When cubic HfAg$_{3}$TlTe$_{4}$ (P-43m, No. 215) is calculated with r2SCAN+rVV10 shifted to the HSE06 gap, the direct absorption at 589 nm is 0.00 per μm and the efficiency of an ideal solar cell 0.5 μm thick by direct absorption is 6.1 %.